1. orthorhombic AuCl₅ (space group Cmcm): r²SCAN+rVV10 energy above hull (E_hull) 65 meV per atom, cohesive energy Ec 2.04 eV/atom, density 3.84 g/cc, formation energy with SOC -0.317 eV/atom
2. Cs2CaSnF6 (space group Fm-3m): DFT (r2SCAN) density of states effective mass for electrons 3.4 m_0, Nc at 300 K 1.6e+20 cm^-3, energy separation between the two lowest conduction bands 0.15 eV, hole eff. mass 2.2 m_0, effective hole mass for density of states calculations 4.9 m_0, effective density of states at the valence band edge at 300 K 2.7e+20 cm^-3
3. tetragonal FeRuRh₂ (space group P4/mmm): DFT (r2SCAN) average volume per atom 13 Å^3/atom
4. tetragonal MgAuZn₂ (space group I4̄m2): DFT (r2SCAN) heat of formation -0.3 eV/atom
5. monoclinic Pd₇In₅ (space group C2/m): DFT (r2SCAN) Bader partial charge averaged over Pd sites -0.49 e, Bader partial charge averaged over In sites 0.68 e
6. monoclinic K₂Rh₂NpSe₆ (space group C2/m): r²SCAN+rVV10 per-atom electron population of the occupied K(3p) states 6.0, barycentre of the filled part of the K 3p band referenced to the valence band edge Ev -14.31 eV, per-atom electron population of the occupied Rh(4d) states 7.9, barycentre of the filled part of the Rh 4d band referenced to the valence band edge Ev -2.39 eV, per-atom electron population of the occupied Np(6d) states 2.4, per-atom electron population of the occupied Np(5f) states 4.0
7. tetragonal La₂CoIr₃As₄ (space group P4̄m2): DFT (r2SCAN) Bader volume averaged over La sites 20.4 Å^3, Bader volume averaged over Co sites 13.8 Å^3, Bader volume averaged over Ir sites 20.8 Å^3, Bader volume averaged over As sites 17.1 Å^3
8. CuAuSeS3 (space group P21/m): DFT (r2SCAN) density of states effective mass for electrons 1.1 m_0, Nc at 300 K 2.8e+19 cm^-3, energy separation between the two lowest conduction bands 0.75 eV, hole eff. mass 0.83 m_0, effective hole mass for density of states calculations 1.4 m_0, effective density of states at the valence band edge at 300 K 4e+19 cm^-3
9. monoclinic Ba₃Zn₈Ga₃ (space group C2/m): DFT (r2SCAN) imaginary dielectric function ε2 (interband only) at 3 eV 13, imaginary dielectric function ε2 (interband only) at 5 eV 4.5
10. orthorhombic Fe₂Ga (space group Pnma): DFT (r2SCAN) Bader partial charge averaged over Fe sites 0.05 e, Bader partial charge averaged over Ga sites -0.10 e
11. cubic Pt₆CuGa (space group Fm3̄m): DFT (r2SCAN) calculated band-gap energy 0.0 eV
12. hexagonal IrPd₂Zn₃Ga₃ (space group P6̄2m): DFT (r2SCAN) Bader partial charge averaged over Ir sites -1.24 e, Bader partial charge averaged over Pd sites -0.74 e, Bader partial charge averaged over Zn sites 0.41 e, Bader partial charge averaged over Ga sites 0.50 e